Compound & Symmetry & Case & Functional & Specific surface energy [J/m^2] \\
\hline
monoclinic Ti3PbO7(100) & P21/m, no. 11 & - & r2SCAN & 0.6 \\
GdFeNi4 & Cmmm & (041) surface & r2SCAN & 2.1 \\